Computed values

## Rb3CuI2 in Immm, +1.5% biaxial strain in the (001) plane, other dimensions held
HSE06 results
lowest optical phonon at the zone centre (negative if imaginary): 36.74 cm⁻¹

## CdCa$_2$H$_6$ in Fm-3m
TM results
mean electron effective mass: 0.56 m_e

## Sr2Hf3S8 in C2/m
PET-MAD-S 1.6 (machine-learned potential) results
lowest optical phonon at the zone centre (negative if imaginary): 62.23 cm⁻¹

## AgPtZn$_2$ in Pmmm
HSE06 results
density of states within about 0.2 eV of the Fermi level: 0.251 states/eV per atom
mean Fermi velocity: 11.21 10⁵ m/s

## IrNaTe$_2$ in P-3m1
r²SCAN results
density: 7.754 g/cm³
mean distance to the nearest neighbour: 2.824 Å
lattice constant a: 4.084 Å
lattice constant c: 6.975 Å
mean distance from the Na site to its 14 nearest neighbours: 3.626 Å

## Y$_2$La$_2$O$_4$TeSe in Amm2
r²SCAN results
volume: 20.0 Å³/atom

## VBaF$_6$ in R-3m
MACE-MPA-0 (machine-learned potential) results
remark: doubtful: the cell is unstable against strain in DFT
elastic constant C44: 15.74 GPa
Poisson's ratio (Hill average): 0.324
longitudinal speed of sound in a polycrystal: 4.017 km/s
transverse speed of sound in a polycrystal: 2.049 km/s
elastic Debye temperature: 276.1 K

## NiCo2GeSi2 in P4mm
LDA results
density of states within about 0.2 eV of the Fermi level: 0.654 states/eV per atom
largest spin moment on one atom: 0.000 μB
spin polarisation near the Fermi level: -14.11 %

## MgNiP in P4/nmm
HSE06 results
calculated band gap: 0.00 eV

## Ag$_2$Pt$_5$Pd in Immm, +1.6% uniaxial strain along [001]
HSE06 results
density of states within about 0.2 eV of the Fermi level: 0.665 states/eV per atom
energy relative to the unstrained cell: 1.611 meV/atom
uniaxial stress, positive in tension: 2.349 GPa

## Cd$_4$MgO$_5$ in I-4
r²SCAN results
volume: 15.3 Å³/atom

## Y2ZnSnN4 in Pm
HSE06 results
calculated smallest direct gap: 1.199 eV

## spinel In$_2$CdO$_4$ in Fd-3m, -1% uniaxial strain along [001]
HSE06 results
calculated smallest direct gap: 2.627 eV
energy relative to the unstrained cell: 0.411 meV/atom
uniaxial stress, positive in tension: -0.933 GPa

## Au2InPdSb2 in R3m
PET-OMat-S (machine-learned potential) results
formation energy: -0.10 eV/atom

## Ni$_2$SrBaO$_6$ in Fm-3m
HSE06 results
remark: doubtful
formation energy: -1.46 eV/atom

## NbMo in Fd-3m, on the lattice of TaNb
HSEsol results
remark: doubtful
mean Fermi velocity: 7.482 10⁵ m/s

## SnSc$_2$MgO$_6$ in R3
PBEsol results
bulk modulus: 166 GPa

## CdHg2SnTe4 in I-4
r²SCAN results
volume: 38.1 Å³/atom

## BaAu2ZnGa in I-4m2
r²SCAN results
density of states within about 0.2 eV of the Fermi level: 0.463 states/eV per atom
Drude plasma energy (mean over directions): 4.695 eV
Drude plasma energy (in the basal plane): 5.244 eV
Drude plasma energy (along c): 3.336 eV
resistivity times mean free path, ρλ (mean over directions): 16.09 10⁻¹⁶ Ω m²
resistivity times mean free path, ρλ (in the basal plane): 12.67 10⁻¹⁶ Ω m²

## InCdBiBr6 in P312
rev-vdW-DF2 results
hole mass (harmonic mean over directions): 0.862 m_e
highest zone-centre vibration of the computed cell: 144.5 cm⁻¹

## VCoSi in F-43m, +1.6% biaxial strain in the (001) plane
r²SCAN results
energy relative to the unstrained cell: 7.721 meV/atom
mean in-plane stress, positive in tension: 5.893 GPa

## GaSrPO in P3m1
LDA results
calculated band gap: 1.76 eV

## TlLa$_2$O$_4$F in C2/m
PBEsol results
volume: 14.5 Å³/atom

## BaAu2SiTe3Se in P1, -1.6% uniaxial strain along [100]
PBEsol results
lowest optical phonon at the zone centre (negative if imaginary): 23.36 cm⁻¹